We ran PBEsol on HSE06 geometries on substitutional mercury on the aluminum site (HgAl) in α-Al<sub>2</sub>O<sub>3</sub> (charge 0, spin 1/2, about C1 symmetry) and found that its total aluminum spin population is 0.00 electrons, its total mercury spin population is 0.23 electrons and its total oxygen spin population is 0.78 electrons.

When an unsupported 1.93-nm-thick nanosheet with (0001) faces, made of Al<sub>3</sub>Ir (space group P6<sub>3</sub>/mmc, #194) (15 atomic layers, both faces Al-terminated and cut 1.32 Å above the next Al/Ir layer, 300 K, current along [11-20]) is calculated with r2SCAN meta-GGA (remark: not checked against measurements; magnetic here, unlike the bulk, perhaps spuriously), the ballistic Landauer conductance per unit width at μ − E<sub>F</sub> = -0.2 eV is 8.35 G₀/nm, the ballistic Landauer conductance per unit width at μ − E<sub>F</sub> = -0.1 eV is 7.63 G₀/nm, the ballistic Landauer conductance per unit width at μ − E<sub>F</sub> = +0.1 eV is 8.02 G₀/nm and the ballistic Landauer conductance per unit width at μ − E<sub>F</sub> = +0.2 eV is 8.05 G₀/nm.

We ran rev-vdW-DF2 on an ordered monolayer of the amine C18H39N (R-NH2 → RNH2*, R = octadecyl) on bare Pt(111) surface (3.75 molecules per nm², 1 per cell) (remark: this kind of calculation missed its lab check) and found that its z<sub>max</sub>(molecules) − z<sub>max</sub>(uncoated surface), excluding H atoms is 17.2 Å.

When an O vacancy with added H and F near the interface of Al2O3 on GaN(0001) (0.8 Å into the amorphous Al2O3 from interface 1, the Ga face, (0001), of GaN against Al2O3) is calculated with HSE06 hybrid DFT (remark: one site in one model), the net spin magnetic moment in charge state +2 is 0.00 Bohr magnetons.

We ran r2SCAN meta-GGA on a free-standing 0.97 nm diameter [110] nanowire of Al3Hf (space group I4/mmm) (D022 structure, 24 atoms per repeat, as Al18Hf6) and found that its fraction of bulk bonds broken in the ideal cut (bond cutoff 3.33 Å) is 28 % and its fraction of undercoordinated atoms in the ideal bulk-cut structure is 75 %.

When an O vacancy with added H near the interface of SiO2 on the polar faces of GaN (2.5 Å into the amorphous SiO2 from interface 1, the Ga face, (0001), of GaN against SiO2) is calculated with HISS (remark: one site in one model; not checked against measurements), the energy required to remove the H atom to a free neutral atom at fixed defect charge 0 is 1.83 eV.

We ran HSE06 on r2SCAN geometries on an O atom (bonded to 3 Ga; 3.05 Å from the defect) at an O vacancy with one H 2.9 Å away (charge -1; as H on metal; the missing O was bonded to 1 In and 2 Ga; the metals nearest to the vacant site are Ga at 1.4 Å, Ga at 1.6 Å, In at 2.2 Å, Ga at 2.8 Å and Ga at 3.5 Å) in amorphous In-Ga-Zn-O (In:Ga:Zn = 2:3:1) (remark: such values missed their lab check; a learned potential made the glass; metals trap two of the electrons, and in HSE06 such forms are almost never as stable as charge +1) and found that its ¹⁷O quadrupolar coupling constant C_Q is 4.73 MHz.

When the transition state of the gas-phase ligand exchange WH3(O)Cl + SiH4 → WH4(O) + SiH3Cl (singlet path) is calculated with ωB97X-D3(BJ), the bond-breaking W···Cl distance is 2.46 Å, the W–Cl Mayer BO (bond being broken) is 0.55, the bond-breaking Si···H distance is 1.71 Å, the Si–H Mayer BO (bond being broken) is 0.43, the incipient W–H bond distance is 1.80 Å and the forming-bond W-H Mayer BO is 0.49.

We ran PBE0-D3(BJ)//ωB97X-D3(BJ) on the gas-phase dissociative ionization e⁻ + RuH(iPr-amd)(CO)2 → Ru(iPr-amd)(CO)2⁺ + H + 2 e⁻ (iPr-amd: N,N'-diisopropylacetamidinato) (remark: not checked against measurements; a ground state's spin is unsure) and found that its minimum energy thermochemically required for the reaction at 0 K is 9.65 eV.

When an O atom (bonded to 2 In and 2 Zn; 3.74 Å from the defect) at an O vacancy holding one H (charge +1; as H on metal; the missing O was bonded to 3 In; nearest metals In at 1.9 Å, In at 2.1 Å, In at 2.3 Å, In at 3.1 Å and Ga at 3.3 Å) in amorphous In-Ga-Zn-O (In:Ga:Zn = 2:1:1) is calculated with r2SCAN meta-GGA (remark: such values missed their lab check; a learned potential made the glass), the ¹⁷O quadrupolar coupling constant C_Q is 1.41 MHz and the η<sub>Q</sub> is 0.60.

When a 4-atom Mn nanocluster on the (101) face of α-cristobalite SiO<sub>2</sub> carrying 2.4 Me3SiO groups/nm² and 2.4 OH groups/nm² (unreacted with the surface) is calculated with r2SCAN+rVV10 (remark: this method missed its lab check; may include a change of the surface itself; an atom lies within the surface; rests on an intact structure that is metastable against reacting with the surface; the flat form may be barely stable, or a saddle; its magnetic state differs between methods; the flat form isn't level), the E(heaped or upright) − E(flat-lying) is -1.84 eV.

We ran transition-state theory on r2SCAN+rVV10 on a single W adatom at an A step (with a square microfacet) of Cu(111) (remark: this method missed its lab check on barriers; the adatom is metastable, as it's lower once it enters or rearranges the surface) and found that its hopping rate per path along the step edge, at its foot, at 25 °C is 860000 s⁻¹, its hopping rate per path along the step edge, at its foot, at 100 °C is 1.7e+07 s⁻¹, its hopping rate per path along the step edge, at its foot, at 250 °C is 5e+08 s⁻¹ and its hopping rate per path along the step edge, at its foot, at 400 °C is 3.3e+09 s⁻¹.

We ran HSE06 hybrid DFT on Cu on Y's site in cubic Y2O3 (space group Ia-3) (charge 0, spin 1, on the Y site with 6 O at a mean 2.28 Å, about S6 symmetry, nucleus: O with 1 Cu at 2.13 Å and 3 Y at 2.28 to 2.32 Å, 2.13 Å from the atom with the most spin, mean of 6 alike) and found that its ¹⁷O isotropic hyperfine coupling constant is -22.2 MHz, its ¹⁷O dipolar hyperfine coupling T (A∥ = a<sub>iso</sub> + 2T) is -13.7 MHz, its e²qQ/h for ¹⁷O is -4.85 MHz, its quadrupolar asymmetry parameter η<sub>Q</sub> is 0.12, its local spin population from Voronoi analysis is 0.164 electrons and its spin-up minus spin-down s occupation in the atom's PAW sphere is 0.006 electrons.

We ran r2SCAN with HSE06 band edges on interstitial N in Al8SbAs7 (space group F-43m) (an ordered alloy, with the pure elements as reservoirs) (remark: a lower state may be missing; not checked against measurements) and found that its defect formation energy with E<sub>F</sub> halfway between the VBM and CBM is 1.29 eV and its ground-state defect charge for E<sub>F</sub> − E<sub>V</sub> = E<sub>g</sub>/2 is 0.00 e.

When an As vacancy near the interface of Al<sub>0.25</sub>Ga<sub>0.75</sub>As strained in-plane to the GaAs(001) lattice (9.2 Å into the GaAs from interface 1, at a site bonded to 4 Ga) is calculated with HSE06 hybrid DFT (remark: one site in one model), the net spin magnetic moment in charge state +2 is 1 Bohr magnetons, the nearest Ga–Ga spacing across the vacancy for q = +2 is 4.23 Å and the highest Hirshfeld atomic spin density, on Ga, q = +2 is 0.21 Bohr magnetons.

When substitutional cobalt on the silicon site (CoSi) in zinc-blende Si<sub>0.5</sub>Ge<sub>0.5</sub> (an ordered alloy, charge 0, spin 1/2, about C3v symmetry, nucleus: Ge with 4 Si at 2.39 to 2.40 Å, 6.05 Å from the atom with the most spin, mean of 3 alike) is calculated with PBEsol on HSE06 geometries (remark: another electronic state than HSE06's; may be spin-contaminated), the local spin population from Voronoi analysis is 0.017 electrons.